Calculated properties

DFT (PBEsol) predicts that Mg2Zn3Cd3O8 [Pm] has a cell volume per atom of 13.3 Å^3/atom. hybrid DFT (HSE06) predicts that half-Heusler TiCoAs [F-43m] (at 2.5 GPa) has a calculated min. direct gap of 2.841 eV. DFT (PBEsol) gives LaMn$_2$Li$_3$ [P6/mmm] (+2.4% [1$\bar{1}$00] uniaxial strain, lateral dimensions fixed) a magnetization M of 0.00 μB/atom. r²SCAN+D3(BJ) predicts that MgSn$_5$O$_6$ [P4mm] has a cell volume per atom of 17.3 Å^3/atom. DFT (PBE) predicts that an atomically thin sheet of WSeTe (under an in-plane biaxial strain of -1%) has an electron band mass of 0.54 m_e. When unstrained Si (Fd-3m) is measured, the hole mass is 0.49 m_e (300 K). DFT (PBEsol) gives open-framework Si (Si24) [Cmcm] (-2.4% uniaxial deformation along [010]) (remark: doubtful: the gap is so narrow that the bands may be inverted) a directional harmonic mean hole mass ⟨1/m$_h$*⟩⁻¹ of 0.288 m_e. SevenNet-0 (machine-learned potential) predicts that InAlO$_3$ [P6$_3$/mmc] has a lowest ω$_{opt}$(Γ) (< 0 if imaginary) of 87.67 cm^-1. DFT (PBE) gives BiAlPAs [R3m] (cell parameters taken from InAlPAs) a mean density of states in a window of roughly ±0.2 eV centred on E$_F$ of 0.313 states/eV per atom. SevenNet-0 (machine-learned potential) gives GeZrTi$_2$O$_8$ [Cmm2] a ΔH$_f$ of -2.73 eV atom⁻¹. PET-MAD-S 1.6 (machine-learned potential) gives CdZnSSe [P3m1] a bulk modulus B of 60 GPa. PET-OMat-S (machine-learned potential) predicts that ordered HgS$_{0.6}$Te$_{0.4}$ [I$\bar{4}$m2] has a modulus of rigidity (Hill average) of 14.33 GPa, an E$_{Hill}$ of 38.61 GPa, a C11 of 68.53 GPa, a C12 of 23.20 GPa, a C13 of 36.68 GPa and a C33 of 49.54 GPa. DFT (PBEsol) predicts that BaHgPb [C2/m] (+1.5% biaxial strain in the (001) plane) has a mean density of states in a window of roughly ±0.2 eV centred on E$_F$ of 0.248 states/eV per atom, an E$_{strain}$ of 2.927 meV/atom and a half-trace of the in-plane stress tensor (compression negative) of 1.055 GPa. In the lab, Pd (Fm-3m) shows a bulk modulus of 195 GPa. DFT (PBEsol) predicts that Pd [Fm-3m] has a bulk modulus B of 217 GPa. DFT-LDA gives Ge$_2$NI [Pmn2$_1$] an electron band mass of 0.54 m_e. DFT (PBE) gives CoPt2Al2 [Imm2] a cell volume per atom of 14.1 Å^3/atom. PET-OMAD-S (machine-learned potential) gives Lu$_2$In$_3$Sn$_3$ [Pmm2] a cell volume per atom of 24.0 Å^3/atom. MS2 gives NiAl [P6$_3$/mmc] a mean density of states in a window of roughly ±0.2 eV centred on E$_F$ of 0.327 states/eV per atom. DFT (PBE) gives ordered Ta$_{1.5}$Nb$_{1.5}$Pb [R32] (-1.2% (0001) biaxial strain) an out-of-plane strain ε$_⊥$ for the (0001) orientation of 2.547 %. LAK predicts that WHfO4 [Cmmm] (-2.4% biaxial strain in the (001) plane) has a mean density of states in a window of roughly ±0.2 eV centred on E$_F$ of 0.783 states/eV per atom. revPBE predicts that ordered CdSe$_{0.5}$Te$_{0.5}$ [P3m1] has a ΔH$_f$ of -0.55 eV atom⁻¹. PET-MAD-S 1.6 (machine-learned potential) predicts that Ge7Si [Pmm2] (-1.5% biaxial strain in the (100) plane) has an E$_{strain}$ of 4.464 meV/atom and a half-trace of the in-plane stress tensor (compression negative) of -2.127 GPa. rVV10 gives InAlSn$_4$C$_2$ [P$\bar{6}$m2] a N(E$_F$) of 0.325 states/eV per atom. DFT (PBE) gives Na$_2$TaNbO$_6$ [R3] (+2% (0001) biaxial strain) a cell volume per atom of 12.6 Å^3/atom. PET-MAD-S 1.6+D3(BJ) (machine-learned potential) gives ordered MoS$_{1.5}$Te$_{0.5}$ [Imm2] (-1.6% uniaxial deformation along [100]) an E$_{strain}$ of 2.756 meV/atom and a stress along the uniaxial loading direction (positive for tension) of -2.815 GPa. DFT (r2SCAN) gives Zr$_2$CSn MAX phase (-1.5% (0001) biaxial strain) an out-of-plane strain ε$_⊥$ for the (0001) orientation of 1.193 %. WC gives In$_2$GaAlN$_4$ [Cm] (+1% (001) biaxial strain) a calculated electronic band gap of 0.68 eV. PBE0 predicts that PbAl$_2$TiO$_6$ [I$\bar{4}$2m] has a calculated electronic band gap of 2.48 eV. DFT (PBEsol) gives PbSnSSe [Amm2] (at 2 GPa) a cell volume per atom of 24.4 Å^3/atom. DFT (r2SCAN) predicts that Ru$_2$CuAl$_6$ [C2/m] ([010], [100] shear strain component = +3%) has a mean density of states in a window of roughly ±0.2 eV centred on E$_F$ of 0.188 states/eV per atom, an E$_{strain}$ of 5.361 meV/atom and a tangential stress of 4.178 GPa. DFT (PBEsol) gives Sr$_2$NBr [R$\bar{3}$m] (cell parameters taken from Ba$_2$NBr) a lowest ω$_{opt}$(Γ) (< 0 if imaginary) of 38.53 cm^-1, a relative permittivity ε$_r$ (electronic contribution, averaged over directions) of 4.947 and a zero-frequency electronic refractive index (directional average) of 2.224. DFT (r2SCAN) predicts that LiPt$_7$ [Fm$\bar{3}$m] (remark: doubtful: it includes the strain energy of another functional's geometry) has a ΔH$_f$ of -0.26 eV atom⁻¹. DFT (r2SCAN) predicts that RbNaSe [F-43m] has an electron band mass of 0.30 m_e.